Simulation summary

When the Va_Zn^{0} defect in cubic HfTiZn2 (space group Fm-3m, No. 225) (32-atom cell) is calculated with r2SCAN, the near-Fermi-level density of states (DOS, window half-width ≈ 0.4 eV) is 0.682 states/eV per atom.
We ran LDA on Zn2CdInGa2 (space group P4mm) and found that its near-Fermi-level density of states (DOS, window half-width ≈ 0.4 eV) is 0.380 states/eV per atom.
When Si substituting for Ge (10-fold site) in ZrTi6Ge4 (space group C2/m) (1 in 12) is calculated with r2SCAN+D3(BJ)-ATM, the near-Fermi-level density of states (DOS, window half-width ≈ 0.4 eV) is 0.896 states/eV per atom.
We ran r2SCAN on Nb substituting for U in UPd2Ga (space group Pnma) (25% Nb) and found that its near-Fermi-level density of states (DOS, window half-width ≈ 0.4 eV) is 0.813 states/eV per atom, its spin polarisation near the Fermi level is 35.38 %, its cell spin magnetic moment is 7.815 Bohr magnetons and its maximum spin magnetic moment on a single atom is 2.493 Bohr magnetons.